Calculated properties

We ran HSE06 on r2SCAN geometries on cubic SiC (3C, F-43m) doped with 7.6×10²⁰ cm⁻³ Mg (1.56% of the C sites) (periodic array of neutral dopants, at the undoped r2SCAN lattice, site symmetry 3m, no spin-orbit coupling) (remark: not checked against measurements; another form is close in energy, and other methods may prefer it; one dopant per cell can't show mixed charge states) and found that its number of free carriers per dopant in the host's bands is 0.00.

When α-Ga2O3 (R-3c) with In on 3.12% of the Ga sites (1.3×10²¹ cm⁻³) (periodic array of neutral dopants, at the undoped r2SCAN lattice, no spin-orbit coupling) is calculated with TASK on r2SCAN geometries (remark: not checked against measurements), the number of free carriers per dopant in the host's bands is 0.00.

When In-site-doped InP (F-43m) with 3.1×10²⁰ Ga atoms per cm³ (1.56% of that sublattice) (periodic array of neutral dopants, at the undoped r2SCAN+rVV10 lattice, no spin-orbit coupling) is calculated with LAK on r2SCAN geometries (remark: not checked against measurements), the number of free carriers per dopant in the host's bands is 0.00.

When 2H-MoSe2 (P63/mmc) with Sn on 4.17% of the Mo sites (6.7×10²⁰ cm⁻³) (bulk layered crystal, periodic array of neutral dopants, at the undoped r2SCAN+rVV10 lattice, no spin-orbit coupling) is calculated with r2SCAN on r2SCAN+rVV10 geometries (remark: not checked against measurements; one dopant per cell can't show mixed charge states), the number of free carriers per dopant in the host's bands is 0.00.

When indium-doped cubic ZnS (space group F-43m), 3.12% Zn-site substitution, 8.0×10²⁰ cm⁻³ (periodic array of neutral dopants, at the undoped r2SCAN lattice, no spin-orbit coupling) is calculated with TASK on r2SCAN geometries (remark: not checked against measurements; one dopant per cell can't show mixed charge states), the number of free carriers per dopant in the host's bands is 0.00.

We ran TASK on r2SCAN geometries on Ga-site-doped GaP (F-43m) with 7.7×10²⁰ Al atoms per cm³ (3.12% of that sublattice) (periodic array of neutral dopants, at the undoped r2SCAN lattice, no spin-orbit coupling) (remark: not checked against measurements) and found that its number of free carriers per dopant in the host's bands is 0.00.

When Pb-substituted Si3Ge (P-4m2, 12.5% of the Ge sublattice, dopant concentration 1.5×10²¹ cm⁻³) (ordered alloy, periodic array of neutral dopants, at the undoped r2SCAN lattice, no spin-orbit coupling) is calculated with TASK on r2SCAN geometries (remark: not checked against measurements), the number of free carriers per dopant in the host's bands is 0.00.

When the 4H polytype of SiC (P6₃mc) with thallium substituted for 2.78% of its silicon atoms (1.3×10²¹ dopants per cm³) (periodic array of neutral dopants, site beside 4 C (hexagonal), at the undoped r2SCAN lattice, site symmetry 3m, no spin-orbit coupling) is calculated with DFT (r2SCAN) (remark: not checked against measurements; another form is close in energy, and other methods may prefer it; one dopant per cell can't show mixed charge states), the number of free carriers per dopant in the host's bands is 0.00.

When the 3C polytype of SiC (F-43m) with sulfur substituting for 3.12% of the silicon at a dopant density of 1.5×10²¹ cm⁻³ (periodic array of neutral dopants, at the undoped r2SCAN lattice, site symmetry 3m, no spin-orbit coupling) is calculated with LAK on r2SCAN geometries (remark: not checked against measurements; one dopant per cell can't show mixed charge states), the number of free carriers per dopant in the host's bands is 0.00.

When As-site-doped GaAs (F-43m) with 3.4×10²⁰ Sb atoms per cm³ (1.56% of that sublattice) (periodic array of neutral dopants, at the undoped r2SCAN lattice, no spin-orbit coupling) is calculated with TASK on r2SCAN geometries (remark: not checked against measurements), the number of free carriers per dopant in the host's bands is 0.00.

When InAs (F-43m) with F on 3.12% of the As sites (5.6×10²⁰ cm⁻³) (periodic array of neutral dopants, at the undoped r2SCAN+rVV10 lattice, site symmetry mm2, no spin-orbit coupling) is calculated with DFT (r2SCAN) (remark: not checked against measurements; one dopant per cell can't show mixed charge states), the number of free carriers per dopant in the host's bands is 0.00.

We ran HSE06 on r2SCAN geometries on Si-doped diamond (Fd-3m) with [Si] = 5.5×10²¹ cm⁻³ (3.12 at.% on C sites) (periodic array of neutral dopants, at the undoped r2SCAN lattice, no spin-orbit coupling) (remark: not checked against measurements) and found that its number of free carriers per dopant in the host's bands is 0.00, its theoretical band gap of the undoped host is 5.296 eV and its theoretical gap between the doped cell's filled and empty bands (at the sampled k-points) is 4.972 eV.